Formula, Symmetry, Method, Result
SrNi₂F₆, "P-31m, trigonal", r2SCAN+U, volume per atom 13.9 Å³/atom
Y₂Ge₂O₇, "P2₁/c, monoclinic", DFT (r2SCAN), bulk modulus B 127 GPa
MgVO₃, "Cmcm, orthorhombic", r2SCAN+U, formation enthalpy -2.75 eV atom⁻¹
NaTaS5, P21/c, r2SCANh, total magnetic moment per atom 0.00 μB per atom